Calculated properties

formula  symmetry  case  theory  remark  result
CdZn4Te5  P3m1  +1% biaxial strain in the (0001) plane  SG4  -  calculated electronic band gap 0.8 eV
Fe2Co  Fd-3m  -  PBEsol  doubtful  magnetic moment 1.8 μB/atom
WIn2SbO8  Cmmm  -  r2SCAN  without LO-TO splitting  maximum zone-center phonon frequency (no LO-TO splitting) 809 cm⁻¹
W2IrNi  P4/mmm, no. 123  -  revTPSS  -  DOS near EF (about ±0.2 eV) 0.588 states/eV per atom; ⟨vF⟩ 4.565 10⁵ m/s
CdTl4Sb4Se  R3m, no. 160  -  SevenNet-l3i5 (machine-learned potential)  -  modulus of rigidity (Hill average) 7.60 GPa; E_VRH 21.20 GPa; C11 42.95 GPa; C12 28.59 GPa; C13 27.53 GPa; C33 50.50 GPa
Ba2MnTeO6  Fm-3m, no. 225  -1.5% biaxial strain in the (001) plane  HSE06  not the ground state  magnetic moment 0.5 μB/atom
SbGa3NAs3  Pm, no. 6  -  HSE06  -  lowest optical phonon frequency at Γ (imaginary shown as negative) 53.95 cm⁻¹
ScAu2Ga  Fm-3m  -  r²SCAN+SOC  -  DOS near EF (about ±0.2 eV) 0.402 states/eV per atom; ⟨vF⟩ 7.763 10⁵ m/s
SrAu2O4  I41/a  on the lattice of BaAu2O4  r2SCAN  -  mean nearest-neighbour distance 2.127 Å; mean distance between the strontium site and the 8 closest atoms 2.737 Å
AuCu2VSe4  P-42m, no. 111  -  PET-OMAD-S (machine-learned potential)  -  C44 14.50 GPa; Poisson's ratio (Voigt–Reuss–Hill average) 0.283; longitudinal sound velocity vl (polycrystalline) 3.123 km s⁻¹; polycrystalline transverse sound velocity 1.718 km s⁻¹; elastic Debye temperature θD 201.4 K
CsRbLi2S2  P4mm  -  PBEsol  -  static εr 9
hexagonal VSi2  -  +2% biaxial strain in the (11-20) plane  WC  -  DOS near EF (about ±0.2 eV) 0.611 states/eV per atom